First-principles data

Within r2SCAN, Pt3CuGe6 (space group R-3m) (on the lattice of Pt3CuSi6) is found to have an average nearest-neighbor distance of 2.461 Å and a mean first-shell distance at the Ge site of 2.704 Å.
Within PBEsol, RuCo6 (space group C2/m) (+1% biaxial strain in the (100) plane, other dimensions held) is found to have an average nearest-neighbor distance of 2.455 Å, a minimum first-shell coordination distance d_min of Co of 2.436 Å and a longest Co–X distance (X = first-shell neighbor) of 2.558 Å.
Within r2SCAN, B4P3As (space group Amm2) (on the lattice of B4P3Sb) is found to have an average nearest-neighbor distance of 2.024 Å and a ⟨dNN⟩ (As site, 4-fold coordination) of 2.091 Å.
LaPd3B (space group Pm-3m) (on the lattice of YbPd3B) was studied in PBEsol (remark: doubtful), where its average nearest-neighbor distance equals 2.276 Å and its ⟨dNN⟩ (La site, 12-fold coordination) equals 2.972 Å.
K2FeRuO6 (space group R3m) (-1.5% uniaxial strain along [0001], other dimensions held) was studied in r2SCAN, where its average nearest-neighbor distance equals 2.063 Å, its minimum first-shell coordination distance d_min of Fe equals 1.876 Å and its longest Fe–X distance (X = first-shell neighbor) equals 1.878 Å.
Within r2SCAN, PbNb2O6 (space group Pmma) (on the lattice of BaNb2O6) is found to have an average nearest-neighbor distance of 2.019 Å.
TaAs (tantalum arsenide) (space group I4_1md) (+5.4% shear strain between [110] and [001]) was studied in r2SCAN, where its average nearest-neighbor distance equals 2.586 Å, its minimum first-shell coordination distance d_min of Ta equals 2.586 Å and its longest Ta–X distance (X = first-shell neighbor) equals 2.640 Å.
Within r2SCAN, MoRh6Sn (space group P4/mmm) (+2% biaxial strain in the (001) plane, other dimensions held) is found to have an average nearest-neighbor distance of 2.721 Å, a minimum first-shell coordination distance d_min of Mo of 2.696 Å and a longest Mo–X distance (X = first-shell neighbor) of 2.794 Å.
ordered CdSe0.5Te0.5 (space group R3m) (on the lattice of Hg2SeTe) was studied in PBEsol, where its average nearest-neighbor distance equals 2.712 Å and its ⟨dNN⟩ (Cd site, 4-fold coordination) equals 2.745 Å.
Within r2SCAN, TiNb2Mo3 (space group Cmmm) (+1.5% biaxial strain in the (010) plane, other dimensions held) is found to have an average nearest-neighbor distance of 2.778 Å, a minimum first-shell coordination distance d_min of Mo of 2.765 Å and a longest Mo–X distance (X = first-shell neighbor) of 2.811 Å.
CsLiFeS2 (space group Cmme) (spins up-up-down) was studied in PBEsol, where its average nearest-neighbor distance equals 2.585 Å.
Within r2SCAN, Hg6Se4TeS (space group C222) (on the lattice of Cd6Se4TeS) is found to have an average nearest-neighbor distance of 2.625 Å and a ⟨dNN⟩ (Hg site, 4-fold coordination) of 2.672 Å.
Within r2SCAN, VPd5 (space group Cmmm) (-2.4% biaxial strain in the (100) plane, other dimensions held) is found to have an average nearest-neighbor distance of 2.655 Å, a minimum first-shell coordination distance d_min of V of 2.660 Å and a longest V–X distance (X = first-shell neighbor) of 2.719 Å.
Within r2SCAN, ordered W0.5Mo0.5 (space group Cmm2) (+3% biaxial strain in the (001) plane, other dimensions held) is found to have an average nearest-neighbor distance of 2.765 Å, a minimum first-shell coordination distance d_min of W of 2.761 Å and a longest W–X distance (X = first-shell neighbor) of 2.824 Å.
Within r2SCAN+D3(BJ), HfZrVSe6 (space group R3) (on the lattice of HfZrTaSe6) is found to have an average nearest-neighbor distance of 2.580 Å and a ⟨dNN⟩ (V site, 6-fold coordination) of 2.557 Å.
Within r2SCAN+D3(BJ), TaPt2S3Se3 (space group Cm) (+3.6% biaxial strain in the (100) plane, other dimensions held) is found to have an average nearest-neighbor distance of 2.432 Å, a minimum first-shell coordination distance d_min of Ta of 2.327 Å and a longest Ta–X distance (X = first-shell neighbor) of 3.173 Å.